HSEsol gives the Sr_Ca defect in intermetallic Ca₂YPt₉ (C2/m) (1 out of 6) a density of states within about 0.4 eV of the Fermi energy of 0.493 states/eV per atom.

DFT (r2SCAN) predicts that the (101) facet of tantalum cobalt silicide (Ta₄CoSi) (P4/mcc) (d_slab = 7.7 Å) has a mean nearest-neighbor separation of 2.505 Å, a geometric slab thickness excluding atomic radii of 6.216 Å and a minimum nearest-neighbour distance of 2.360 Å.

DFT (PBEsol) predicts that zinc cadmium mercury oxide (Zn₃CdHg₂O₆) (Cm) (remark: doubtful: the gap is so narrow that the bands may be inverted) has a directionally averaged hole effective mass (harmonic mean) of 1.143 m_e.

mBJ gives LiGaSeS (I2₁2₁2₁) a directionally averaged hole effective mass (harmonic mean) of 0.756 m_e and a median photon energy of the optical transitions of 7.165 eV.

DFT (r2SCAN) gives ordered Ta₂W₀.₅Mo₀.₅ (P4/mmm) a density of states within about 0.2 eV of the Fermi energy of 0.930 states/eV per atom.

HISS gives the neutral V_In defect in intermetallic Zr₅In₃ (P6₃/mcm) (32-atom host supercell) a density of states within about 0.4 eV of the Fermi energy of 0.689 states/eV per atom.

DFT (r2SCAN) gives ordered Mg₀.₅Hg₀.₅F (R3̄m) an atomic volume of 17.1 Å^3/atom.

r2SCAN+D3(BJ)-ATM gives Ti6CN2O3 (C2/m) an atomic volume of 9.7 Å^3/atom.

DFT (PBEsol) predicts that a (010)-oriented film of CdGeN₂ (thickness t ≈ 14 Å (ordered-cell indices), Zn substitution at the outermost Cd sites) has a computed band-gap energy of 1.05 eV.

DFT (PBEsol) gives KNa2VO4 (I-42m) a computed band-gap energy of 3.90 eV.

DFT (PBEsol) gives Fe4Ni3Pt3Cu2 (I4/mmm) a crystal density of 12.71 g cm⁻³, a mean nearest-neighbor separation of 2.560 Å, a lattice parameter a of 3.648 Å, a c-axis lattice parameter of 21.83 Å, a mean nearest-neighbour (NN) distance of nickel for a coordination number of 12 of 2.578 Å and a mean nearest-neighbour (NN) distance of platinum for a coordination number of 12 of 2.577 Å.

r2SCAN+SOC gives the neutral Zr_Y defect in yttrium zirconium nitride (Y₄ZrN₅) (I4/m) (30-atom host supercell) a density of states within about 0.4 eV of the Fermi energy of 0.178 states/eV per atom.

MS-B86bl gives the Cd_Mg defect in intermetallic MgRh₂Al (P4/mmm) (1 out of 8) a density of states within about 0.4 eV of the Fermi energy of 0.303 states/eV per atom.

MACE-MPA-0 (machine-learned potential) gives ordered Hf₀.₅Ti₀.₅Au₄Zn₃ (Cmmm) an arithmetic mean of the Voigt and Reuss shear moduli of 22.55 GPa, a Young's modulus (Voigt–Reuss–Hill average) of 63.22 GPa, a highest Gamma-point phonon wavenumber of the calculated cell of 166.4 cm^-1, a Voigt-Reuss-Hill Poisson ratio ν_VRH of 0.402, a longitudinal wave velocity of the polycrystalline aggregate of 3.180 km s⁻¹ and a transverse sound velocity vt of the polycrystalline aggregate of 1.288 km s⁻¹.

DD-r2SCANH gives NaLiC2N2 (Pmc21) a computed band-gap energy of 11.15 eV.

DFT (PBEsol) predicts that the (100) surface of Rb2PdH4 (I4/mmm) (12.0 Å film) has a computed band-gap energy of 2.51 eV.

SevenNet-0 (machine-learned potential) predicts that the P_O defect (4-fold site) in titanium tantalum oxide (TiTa₃O₆) (R3̄) (1 out of 24) has a substitutional energy of 4.83 eV.

DFT (PBEsol) predicts that Zn5S2SeTe2 (Cm) has an arithmetic mean of the Voigt and Reuss shear moduli of 28.57 GPa, a Young's modulus (Voigt–Reuss–Hill average) of 74.30 GPa, a Voigt-Reuss-Hill Poisson ratio ν_VRH of 0.300, a longitudinal wave velocity of the polycrystalline aggregate of 4.377 km s⁻¹ and a transverse sound velocity vt of the polycrystalline aggregate of 2.338 km s⁻¹.

DFT (r2SCAN) predicts that the (001) surface of Au2Cu (I4/mmm) (22.9 Å film) has a mean nearest-neighbor separation of 2.679 Å, a geometric slab thickness excluding atomic radii of 20.87 Å and a minimum nearest-neighbour distance of 2.659 Å.

DFT (PBEsol) predicts that zirconium selenide (Zr₃Se) (I4̄) has an atomic volume of 20.0 Å^3/atom.

DFT (PBEsol) gives the Ir_Pt defect in intermetallic PtMn (P4/mmm) (1 out of 16) a total spin moment per cell of 0.000 Bohr magnetons.

r2SCAN+D3(BJ) predicts that YFBr2 (P63/mmc) has an atomic volume of 23.8 Å^3/atom.

DFT (r2SCAN) predicts that ordered Mg₀.₂Zn₀.₈Se (100) (I4̄) (d_slab = 4.5 Å) has an IP of 6.18 eV.

hybrid DFT (HSE06) predicts that intermetallic ZrTiCu (P4/nmm) (remark: doubtful: it includes the strain energy of another functional's geometry) has a formation energy from the elements of -0.09 eV/atom.